DFT results

At the PBEsol level, BaHfSn2O6 (P4mm) shows a mean electron mass of 0.51 electron masses.
In experiments on Cu2O (Pn-3m), the band gap is 2.1 eV (direct). According to DD-r2SCANH, cuprite (cuprous oxide) has a calculated band gap of 1.80 eV.
At the HSE12 level, Cu2Sn2Te3 (P21/c) (at p = 4 GPa) shows a calculated band gap of 0.00 eV.
In the lab, ZrSiO4 (zircon, I41/amd) at ambient pressure shows a refractive index of 1.96 (at 589 nm, average over directions). According to HSE06+BSE, scheelite-type zirconium silicate (at p = 12 GPa) has a binding energy of the lowest direct exciton of 0.777 eV, an energy of the lowest bright exciton of 5.529 eV, an onset of strong absorption (10 per μm) of 5.400 eV, a reflectance at 589 nm of 12.63 % and a refractive index at 589 nm of 2.103.
At the HSE06 level, Ti2FePdAs2 (I-42d) (at p = 2.5 GPa) shows a calculated band gap of 1.35 eV.
In the lab, TiO2 (anatase, I41/amd) shows a hole mass of 0.8 m_e (298 K). According to LDA, brookite (titanium dioxide) has a hole mass (harmonic mean over directions) of 1.459 m_e.
At the PBEsol level, Nb3Mo13 (Amm2) shows a volume of 15.7 Å³ per atom.
Experiment gives unstrained ZnO (P63mc) a band gap of 3.2 eV (bulk). At the r2SCAN level, B1 zinc oxide (+0.75% axial strain in the [001] direction) shows a calculated smallest direct gap of 2.955 eV.
According to PBEsol, RhPt3 (Pm-3m) (+2.4% (001) biaxial strain) (remark: without LO-TO splitting) has a top optical phonon of 205 cm⁻¹.
According to r2SCAN, SrVNiAs2 (I-4m2) has a volume of 19.8 Å³ per atom.
At the r2SCAN level, IrCoNi2Al4 (Fmmm) shows an energy of formation of -0.73 eV per atom.
In experiments on unstrained PtTe (orthorhombic), the band gap is 0 eV (a metal, no gap). At the HSE06 level, PtTe (P63/mmc) (on the lattice of MgTe) shows a calculated band gap of 0.00 eV.
According to TM, MgBeSnPbAs4 (P1) (remark: doubtful: it includes the strain energy of another functional's geometry) has an energy of formation of -0.11 eV per atom.
At the r2SCAN level, BaGaSiF (P4/nmm) shows a density of states within about 0.2 eV of the Fermi level of 0.128 states/eV per atom.
According to PET-OMAD-S+D3(BJ) (machine-learned potential), Cd4SSe2Te (P-4m2) (remark: without LO-TO splitting) has a top optical phonon of 266 cm⁻¹.
According to CHGNet 0.3.0 (machine-learned potential), Sr2CuWO6 (I4/m) (-1.5% biaxial strain in the (100) plane) has an energy relative to the unstrained cell of 2.979 meV/atom and a mean in-plane stress, positive in tension of -2.566 GPa.